According to PW91, the (001) facet of ZrPtSi in Pnma (15.2 Å film) (remark: doubtful: so small a gap may close between the k-points) has a theoretical band-gap energy of 0.02 eV.